Hf<sub>3</sub>AlB<sub>8</sub> (P6/mmm, hexagonal) by optB88-vdW (remark: doubtful: it includes the strain energy of another functional's geometry) -> mixing enthalpy with respect to P6/mmm HfB<sub>2</sub> and P6/mmm AlB<sub>2</sub> 58.89 meV/atom